{"compound": "NH₂/NH-terminated amorphous Si₃N₄ (4.3 NH₂/nm², 4.3 NH/nm²)", "system": "reaction Ru(chd)(CO)3 → Ru(chd)(CO)2* + CO (Ru(chd)(CO)3 = tricarbonyl(1,3-cyclohexadiene)ruthenium) at a full inhibitor layer of acetic acid (bound by AcOH + NH2* → C2H3O2* + NH3; 4.3 per nm²), less one molecule per cell,, 1.16 nm² supercell", "method": "r2SCAN+rVV10", "remark": "an unconfirmed saddle; one patch of a glass that a learned potential made; the slab has a lower form", "Bader charge of the reacting N atom at the transition state [e]": -1.94, "Bader charge of the reacting Ru atom at the transition state [e]": 0.79, "Bader charge of the reacting C atom at the transition state [e]": 1.13}
{"compound": "Al at the Ir(111)/TaN(0001) coincidence interface with Ta-terminated WC-type TaN", "system": "one solute per 1.02 nm² of interface, lattice-matched at 16:13 surface cells with a 13.9° twist, mismatch strain of 2.7% and 2.7% taken up by TaN", "method": "r²SCAN", "remark": "not checked against measurements; an idealized interface, with no sites tried inside the TaN", "segregation energy from a substitutional site in bulk Ir (negative if bound) (most stable site) [eV]": -0.07}
{"compound": "clean Ru(0001)", "system": "reaction RuCp2 → C10H9Ru* + H* (by C-H scission; RuCp2 = bis(cyclopentadienyl)ruthenium) at a full inhibitor layer of bis(dimethylamino)dimethylsilane (bound by SiMe2(NMe2)2 → SiC6H17N2* + ½ H2; 1.9 per nm²), 1.57 nm² supercell", "method": "rev-vdW-DF2//r2SCAN+rVV10", "remark": "not checked against measurements; an unconfirmed saddle; the inhibitors move aside, over an unknown barrier", "transition-state energy (relative to the separated reactants) [eV]": 0.84, "activation barrier (from the adsorbed state) [eV]": 1.50, "shift of the transition-state energy by the inhibitor (inhibited less uninhibited surface, each at its best site) [eV]": 2.56}
{"compound": "the gas-phase reaction CoCp(CO)(py) → CoCp(py) + CO", "system": "py: pyridine", "method": "r2SCAN-D4//PBE0-D3(BJ)", "remark": "this method missed its lab check; a ground state's spin is unsure", "bond dissociation enthalpy at 298 K [kJ/mol]": 137.9}
{"compound": "a-SiO₂ slab with 4.1 surface OH per nm²", "system": "reaction C2H5O* → C2H4 + OH* at a full inhibitor layer of ethanol (bound by EtOH + OH* → C2H5O* + H2O; 3.4 per nm²), 1.45 nm² supercell", "method": "transition-state theory on r2SCAN+rVV10", "remark": "this method missed its lab check on layers' densities and losses; one patch of a glass that a learned potential made; the slab has a lower form; with estimated vibrations", "log10 of the prefactor of the forward reaction in s⁻¹ (250 °C)": 12.7, "log10 of the rate constant of the forward reaction in s⁻¹ (250 °C)": -10.7}
{"compound": "gaseous Ir(Me-amd)(cod)", "system": "name: (1,5-cyclooctadiene)(N,N'-dimethylacetamidinato)iridium", "method": "PBE0-D3(BJ)//ωB97X-D3(BJ)", "remark": "not checked against measurements; more diffuse functions might bind the anion more; the ion is at best metastable", "anion vertical detachment energy [eV]": 0.29}
{"compound": "wurtzite AlN", "space_group": "P6₃mc", "system": "nitrogen interstitial next to substitutional hafnium on the aluminum site, charge -2, Cs symmetry, local vibrational mode: the highest of 3", "method": "r²SCAN", "harmonic wavenumber [cm-1]": 1085, "harmonic wavenumber (72-site cell, one k-point) [cm-1]": 1074, "harmonic wavenumber (¹⁵N in place of ¹⁴N at the defect's N) [cm-1]": 1081, "harmonic wavenumber (¹⁵N in place of ¹⁴N at an N 2.28 Å from the defect's N) [cm-1]": 1058}
{"compound": "amorphous InGaZnO4 (cooled at 270 K/ps)", "system": "Zn atom (bonded to 4 O; 2.46 Å from the defect) at an O vacancy (charge +2; the missing O was bonded to 1 In, 1 Ga and 2 Zn; nearest metals In at 2.2 Å, Ga at 2.4 Å, Zn at 2.4 Å, Zn at 2.5 Å and In at 3.6 Å)", "method": "r²SCAN", "remark": "such values missed their lab check; a learned potential made the glass", "quadrupole coupling C_Q of ⁶⁷Zn [MHz]": 42.6, "field-gradient asymmetry η": 0.69}
{"compound": "As on the N site at the 180° domain boundary on the (101̄0) plane in wurtzite AlN", "system": "zigzag IDB*, defect charge 0 e, 1 defect/185 Å² of domain wall", "method": "PBEsol on r2SCAN+rVV10 geometries", "remark": "not checked against measurements; a deeper place may be missing", "binding energy to the wall (positive if they attract) [eV]": 0.046}
{"compound": "amorphous indium gallium zinc oxide with an atomic ratio of In:Ga:Zn = 1:3:2", "system": "Zn atom (neighbours O at 1.90, 1.90 and 1.96 Å; nearest metal Zn at 2.74 Å; 2.41 Å from the defect) at an O vacancy (charge +2; the missing O was bonded to 1 In, 1 Ga and 1 Zn; nearest metals Zn at 2.4 Å, In at 2.9 Å, Ga at 3.2 Å, Ga at 3.3 Å and Ga at 3.4 Å)", "method": "r²SCAN", "remark": "not checked against measurements; a learned potential made the glass; without the cell's charged background, about 0.2 eV higher per unit of positive charge; with the core hole its sign may differ", "initial-state Zn 1s binding-energy shift (relative to its element's mean in the defect-free film) [eV]": 1.13, "initial-state Zn 1s binding-energy shift (relative to the same atom without the defect) [eV]": 1.17}
{"compound": "dissociation of adsorbed MoO₂Br₂ into adsorbed MoO₂Br and Br on Mo(111)", "method": "r2SCAN+rVV10//rev-vdW-DF2", "remark": "this method puts whole depositions too far uphill", "reaction energy (each species adsorbed separately) [eV]": -0.67}
{"compound": "wurtzite GaN", "space_group": "P63mc", "system": "O on N's site next to a vacancy of Ga, charge +1, spin 3/2, about Cs symmetry, nucleus: Ga with 4 N at 1.93 to 1.94 Å, 1.93 Å from the atom with the most spin, mean of 2 alike, the higher in isotropic coupling's size of 2 such", "method": "HSE06", "remark": "a state with opposed spins is lower; the ground state is unsure", "quadrupole coupling eQVzz/h of ⁶⁹Ga [MHz]": 11.0, "field-gradient asymmetry η": 0.35, "net spin on the atom (in its Voronoi cell) [electrons]": -0.004, "net s spin on the atom (in its PAW sphere) [electrons]": -0.006, "net p spin on the atom (in its PAW sphere) [electrons]": -0.011, "net d spin on the atom (in its PAW sphere) [electrons]": 0.010}